Computed values

B substituting for Si at the coincidence interface of tetragonal WSi2(110) with Si-terminated 3C-SiC(111) (Γ = 1/0.71 atoms/nm², 4:9 interface supercell, twisted by 0.2°, SiC lattice strained -1.7% and -2.5%) was studied in r2SCAN (remark: not checked against measurements; an idealized interface, with no sites tried inside the SiC; includes a transfer of charge that parted faces wouldn't have), where its energy change on moving a substitutional solute atom from bulk WSi$_{2}$ to the SiC fracture surface equals 0.59 eV.
Within r2SCAN, Sb substituting for Si at the coincidence interface of tetragonal WSi2(110) with Ta-terminated WC-type TaN(0001) (one solute atom per 0.71 nm², matched at 4:9 surface cells, rotated by 0.2°, TaN strained by 3.1% and 2.3%) (remark: not checked against measurements; an idealized interface, with no sites tried inside the TaN; the host has moments that may be an artifact; the conductor would break within itself first) is found to have a ΔE$_{FS}$ of a substitutional solute, bulk WSi$_{2}$ site to WSi$_{2}$ fracture surface (negative if bound) of -3.13 eV.
B occupying Si sites at the coincidence-lattice interface of tetragonal WSi$_{2}$(110) against Ti-terminated TiN(111) (Γ = 1/0.71 atoms/nm², 4:9 interface supercell, twisted by 0.2°, TiN lattice strained 1.2% and 0.4%) was studied in r2SCAN (remark: not checked against measurements; an idealized interface, with no sites tried inside the TiN; the conductor would break within itself first), where its ΔE$_{FS}$ of a substitutional solute, bulk WSi$_{2}$ site to WSi$_{2}$ fracture surface (negative if bound) equals -0.06 eV.